{"formula": "CsScP2Se6(0001) slab", "sg": "P312", "case": "another cut", "xc": "r²SCAN+rVV10", "remark": "perhaps lowered by a distortion", "γ_surf [J/m^2]": 0.4}
{"formula": "K4Zn7Sn6Sb10(40-41) slab", "sg": "R3m", "xc": "r²SCAN", "remark": "may be polar", "γ_surf [J/m^2]": 0.4}
{"formula": "SrInSn4(110) slab", "sg": "Immm", "xc": "r²SCAN", "remark": "perhaps lowered by a distortion", "γ_surf [J/m^2]": 0.5}
{"formula": "TiNb2", "sg": "P-3m1", "case": "(10-12) surface", "xc": "r²SCAN+rVV10", "γ_surf [J/m^2]": 2.5}
{"formula": "LiRhCuSb(001) slab", "sg": "P4/nmm", "xc": "GGA-PBEsol", "γ_surf [J/m^2]": 1.1}
{"formula": "Mn2Co4AlSn", "sg": "R-3m", "case": "(01-15) surface", "xc": "r²SCAN", "γ_surf [J/m^2]": 2.2}
{"formula": "ZnBeTe2(110) slab", "sg": "I-42d", "xc": "r²SCAN", "γ_surf [J/m^2]": 0.4}
{"formula": "Ag3TaTe4(310) slab", "sg": "P-43m", "xc": "r²SCAN+rVV10", "remark": "may be polar", "γ_surf [J/m^2]": 0.5}
{"formula": "Tl2MgNiAl10F36", "sg": "P3m1", "case": "(0001) surface", "xc": "r²SCAN", "remark": "may be polar", "γ_surf [J/m^2]": 1.0}
{"formula": "La2TiIr4Si3(103) slab", "sg": "P-4m2", "xc": "r²SCAN", "γ_surf [J/m^2]": 1.7}
{"formula": "ordered Ge0.1Si0.9C(10-11) slab", "sg": "P3m1", "xc": "r²SCAN", "remark": "may be polar", "γ_surf [J/m^2]": 3.7}
{"formula": "Au2Cd3(10-10) slab", "sg": "P-3m1", "xc": "r²SCAN+rVV10", "γ_surf [J/m^2]": 1.0}
{"formula": "AuBi2(10-13) slab", "sg": "P-3m1", "xc": "r²SCAN+rVV10", "γ_surf [J/m^2]": 0.6}
{"formula": "CsPrCoS3(010) slab", "sg": "Cmcm", "xc": "r²SCAN+rVV10", "γ_surf [J/m^2]": 0.4}
{"formula": "CsNdCuTe3", "sg": "Cmcm", "case": "(100) surface", "xc": "r²SCAN+rVV10", "γ_surf [J/m^2]": 0.4}
{"formula": "Rb3Ag(001) slab", "sg": "P21/m", "xc": "r²SCAN", "γ_surf [J/m^2]": 0.1}
{"formula": "BiSc5Se4", "sg": "Immm", "case": "(105) surface", "xc": "r²SCAN", "γ_surf [J/m^2]": 0.5}
{"formula": "CdSbAs(010) slab", "sg": "Pna21", "xc": "r²SCAN", "γ_surf [J/m^2]": 0.5}
{"formula": "Ag2AuIrS4", "sg": "Pbam", "case": "(210) surface", "xc": "r²SCAN", "remark": "may be polar", "γ_surf [J/m^2]": 0.7}
{"formula": "Nb5V4O12(001) slab", "sg": "Pmn21", "xc": "r²SCAN+U", "remark": "may be polar", "γ_surf [J/m^2]": 2.0}
{"formula": "L12 VRh3(221) slab", "xc": "r²SCAN", "γ_surf [J/m^2]": 2.7}
{"formula": "ZrN", "sg": "P63/mmc", "case": "(10-11) surface", "xc": "r²SCAN", "γ_surf [J/m^2]": 2.3}
{"formula": "ScMg3Al5C6(13-1) slab", "sg": "Cm", "xc": "r²SCAN", "γ_surf [J/m^2]": 1.5}
{"formula": "IrSbTe", "sg": "P213", "case": "(100) surface", "xc": "r²SCAN", "γ_surf [J/m^2]": 1.1}